gaseous Rh(NH2)3, name: triamidorhodium
functional: ωB97M-V//ωB97X-D3(BJ)
Rh 5s weight in the excess-electron MO of the relaxed anion: 9 %
N 2s weight in the excess-electron MO of the relaxed anion: 6 %